| formula | space group | system | method | remark | result |
|---|---|---|---|---|---|
| diamond cubic Si | Fd-3m | Pt on Si's site next to interstitial F, charge 0, spin 1/2, about Cs symmetry, nucleus: Si with 4 Si at 2.35 to 2.37 Å, 3.81 Å from the atom with the most spin, mean of 2 alike | r²SCAN on HSE06 geometries | sensitive to the k-mesh | atomic spin population (Voronoi partitioning) 0.038 electrons |
| bixbyite indium sesquioxide | Ia-3 | Mn_In center, charge 0, spin 2, on the In site with 6 O at a mean 2.19 Å, about C2 symmetry, nucleus: Mn with 6 O at 1.93 to 2.30 Å, part of the defect and with the most spin | r²SCAN on HSE06 geometries | - | atomic spin population (Voronoi partitioning) 3.823 electrons |
| zinc blende Si0.5Ge0.5 | F-43m | F_i center, an ordered alloy, charge 0, spin 1/2, about Cs symmetry, nucleus: F with 1 Si at 1.64 Å, part of the defect, 2.2 Å from the atom with the most spin | HSE | this charge is never the stable one | atomic spin population (Voronoi partitioning) 0.039 electrons; integrated s spin density inside the atomic PAW sphere 0.005 electrons; p-orbital spin population in the atom's PAW sphere 0.007 electrons |
| zinc blende gallium monophosphide | - | Va_Ga center, charge -1, spin 1, about C3v symmetry, nucleus: Ga with 4 P at 2.36 to 2.39 Å, 2.36 Å from the atom with the most spin, mean of 6 alike | HSE | - | atomic spin population (Voronoi partitioning) 0.017 electrons; integrated s spin density inside the atomic PAW sphere -0.001 electrons; p-orbital spin population in the atom's PAW sphere 0.007 electrons; d-orbital spin population in the atom's PAW sphere 0.009 electrons |
| baddeleyite-type hafnium dioxide | - | Al_Hf–N_O pair, charge +3, spin 1/2, on the O site with 3 Hf at a mean 2.08 Å, about C1 symmetry, nucleus: Hf with 7 O at 2.02 to 2.38 Å, 3.36 Å from the atom with the most spin | PBEsol on HSE06 geometries | - | atomic spin population (Voronoi partitioning) 0.006 electrons |
| sinoite (disilicon dinitride oxide) | - | C_N–Va_O pair, charge +2, spin 1/2, about C1 symmetry, nucleus: Si with 1 O at 1.62 Å and 3 N at 1.71 to 1.74 Å, 4.46 Å from the atom with the most spin | HSE | - | atomic spin population (Voronoi partitioning) 0.003 electrons; integrated s spin density inside the atomic PAW sphere 0.001 electrons; p-orbital spin population in the atom's PAW sphere 0.002 electrons; d-orbital spin population in the atom's PAW sphere 0.001 electrons |
| α-quartz silicon(IV) oxide | P3_221 | Au_i center, charge +2, spin 1/2, about C2 symmetry, nucleus: Si with 4 O at 1.59 to 1.66 Å, 3.33 Å from the atom with the most spin, mean of 2 alike | HSE | - | atomic spin population (Voronoi partitioning) -0.001 electrons; p-orbital spin population in the atom's PAW sphere -0.001 electrons |
| wurtzite ZnO | P63mc | Cu on Zn's site next to interstitial H, charge +1, spin 1/2, about Cs symmetry, nucleus: Cu with 3 O at 1.84 to 1.90 Å and 1 H at 1.99 Å, part of the defect and with the most spin | r²SCAN on HSE06 geometries | - | atomic spin population (Voronoi partitioning) 0.597 electrons |